Computed values

r2SCAN+rVV10//rev-vdW-DF2 predicts that the reaction Ru(cymene)(chd)* → Ru(cyclo[CH2CHCHCHCHCH])(cymene)* + H* on Ru(0001) precovered with 5.7 NH per nm² (1.59 nm² cell, chd: 1,3-cyclohexadiene, cymene: p-cymene) (remark: the same calculation in rev-vdW-DF2 missed its lab check on clean surfaces' barriers) has an activation barrier from the adsorbed reactant of 0.84 eV.

r2SCAN+rVV10//rev-vdW-DF2 gives the decomposition of surface-bound MoCl₅ to surface-bound MoCl₄ and Cl on Mo(110) with 3.6 coadsorbed CH₃ per nm² (1.12 nm² cell) (remark: the same calculation in rev-vdW-DF2 missed its lab check on clean surfaces' barriers; a bond is so stretched that an adsorbate may be little more than its pieces; an adsorbed state may be short-lived; it may split as it lands; the saddle has no imaginary mode on a rigid slab; the layer rearranges into a higher form than its reference, and a lower one may exist) an activation barrier from the adsorbed reactant of 0.18 eV.